Calculated properties

1. Sr$_{2}$YAsO$_{6}$ [Fm$\bar{3}$m]: HSE06 hybrid DFT computed smallest direct gap 5.83 eV, computed band gap in the presence of spin-orbit coupling 5.82 eV
2. NiGeAsO$_{6}$ [P$\bar{3}$1c]: r2SCAN+U 3d-projected local density of states at the Fermi level per eV per nickel atom 0.23, 4s-projected local density of states at the Fermi level per eV per germanium atom 0.00, 4p-projected local density of states at the Fermi level per eV per germanium atom 0.005, 4s-projected local density of states at the Fermi level per eV per arsenic atom 0.00, 4p-projected local density of states at the Fermi level per eV per arsenic atom 0.003, 2p-projected local density of states at the Fermi level per eV per oxygen atom 0.41
3. Tl$_{2}$RuBr$_{6}$ [C2/m]: r2SCAN+rVV10 hole effective mass m$_{h}$* normal to the (001) plane 1.6 mₑ, m$_{h}$* along b 2.0 mₑ, hole effective mass along a 32 mₑ
4. TmYCr2O8 [F222]: r2SCAN+U shifted to the HSE06 gap refractive index at 589 nm for light polarized along a 2.62, RI at 589 nm (along b) 2.49, refractive index for 589 nm light polarised parallel to the c-axis 2.50
5. KHgTlTe [F$\bar{4}$3m]: r2SCAN+rVV10 cell volume per atom 32.7 Å^3/atom
6. Cs2GeB4S9 [C2]: HSE06 hybrid DFT computed electronic band gap 3.17 eV
7. double perovskite Ca$_{2}$InTaO$_{6}$: r2SCAN meta-GGA E$_{f}$ -2.98 eV/atom
8. Sr4Zn6F19 [I23]: r2SCAN meta-GGA (remark: metallic, and in good metals electrons carry most of the heat) Pugh's ratio B/G 2.25, speed of sound (longitudinal) 4.70 km/s, shear wave velocity 2.49 km/s, average speed of sound 2.78 km/s, T$_{D}$ 352 K, amorphous limit of the lattice thermal conductivity 0.97 W/m·K
9. Sr$_{5}$Al$_{6}$ [P$\bar{6}$m2]: r2SCAN meta-GGA C$_{abs}$/V of a small sphere in water (400–700 nm) 20 μm²/μm³, C$_{abs}$/V of a small sphere in water (700–1350 nm) 6.9 μm²/μm³
10. BaLuHO$_{2}$ [P3$_{2}$21]: r2SCAN meta-GGA valence-band hole effective mass within the ab plane 1.9 mₑ, hole mass parallel to the c-axis 0.98 mₑ
11. PdN$_{2}$F$_{3}$ [C2/m]: r2SCAN+rVV10 average Bader volume per Pd atom 12.1 Å³, average Bader volume per N atom 14.1 Å³, average Bader volume per F atom 14.9 Å³
12. Mg$_{3}$Pt$_{7}$ [C2/m]: r2SCAN meta-GGA real part ε$_{1}$ of the complex permittivity for 633 nm light -6.7, optical dielectric constant (imaginary part, 633 nm) 21
13. PbThTe$_{3}$ [P2$_{1}$/m]: r2SCAN+rVV10 conduction-band effective mass 1.20 mₑ
14. Y$_{3}$PtN [Cmcm]: r2SCAN meta-GGA plasma frequency 2.42 eV, √⟨v_F²⟩ 2.91 ×10⁵ m/s, electrical resistivity times electron MFP 27.5 ×10⁻¹⁶ Ω m², smallest principal plasma frequency 1.48 eV, plasma frequency along the direction where it is highest 3.15 eV, resistivity–mean free path product along the best axis 17.8 ×10⁻¹⁶ Ω m²
15. NaLiTl2I4 [P2/m]: r2SCAN+rVV10 DOS effective mass m$_{d}$* of the conduction band 0.45 mₑ, conduction band effective density of states N$_{c}$ at room temperature 7.7e+18 cm⁻³, E$_{CB2}$ − E$_{CB1}$ 0.20 eV, hole eff. mass 0.56 mₑ, effective hole mass for density of states calculations 0.63 mₑ, hole effective density of states (Nv) at room temperature 1.3e+19 cm⁻³
16. Cu$_{2}$GeSe$_{3}$ [Cmc2$_{1}$]: r2SCAN shifted to the HSE06 gap refractive index at 589 nm for light polarized along a 3.28, RI at 589 nm (along b) 3.15, refractive index for 589 nm light polarised parallel to the c-axis 3.26
17. NaBa2OsO6 [Fm-3m], 189Os Mössbauer spectrum: r2SCAN meta-GGA δ(Os) relative to the ¹⁸⁹Ir source -2.00 mm/s, Os quadrupole interaction eQV_zz 0.00 mm/s
18. SrRh$_{2}$Al$_{2}$ [P4/nmm]: r2SCAN meta-GGA R(450 nm) 57 %, R(550 nm) 59 %, R(633 nm) 61 %, R(650 nm) 62 %
19. Rb3Ce2HoS6 [C2/m]: r2SCAN+rVV10 splitting between the top valence band and the next same-spin band 0.00 eV, energy offset to the valence-band maximum of the other spin channel 2.03 eV
20. ZrCr$_{2}$Al$_{4}$ [I4/mmm]: r2SCAN meta-GGA shear modulus G 88.3 GPa, elastic modulus (E) 207 GPa, Poisson's ratio (μ) 0.17, theoretical density 4.53 g cm⁻³, bulk modulus 106 GPa, universal elastic anisotropy (A$_{U}$) 0.15
21. ordered Cs$_{1.5}$K$_{0.5}$TcO$_{4}$ [C2/m]: r2SCAN meta-GGA energy above hull (E$_{hull}$) 0.0 meV per atom, cohesive energy E$_{c}$ 4.59 eV/atom, theoretical density 4.20 g cm⁻³
22. C$_{4}$H$_{20}$B$_{20}$Te$_{4}$ [P$\bar{1}$]: r2SCAN+rVV10 computed minimum direct band gap with spin-orbit coupling 2.55 eV
23. ZrNbMn [I4mm]: r2SCAN meta-GGA absolute value of eQV_zz/h at the niobium nucleus 45.9 MHz, max. NQR freq. (Nb) 7.65 MHz, EFG tensor eigenvalue V$_{zz}$ for Mn -0.36 ×10²¹ V/m², asymmetry parameter of the electric field gradient at Mn 0.00, absolute value of eQV_zz/h at the manganese nucleus 2.90 MHz, max. NQR freq. (Mn) 0.870 MHz
24. BaPt$_{2}$GaSn [P4/nmm]: r2SCAN meta-GGA average Bader volume per Ba atom 24.9 Å³, average Bader volume per Pt atom 26.4 Å³, average Bader volume per Ga atom 15.9 Å³, average Bader volume per Sn atom 20.7 Å³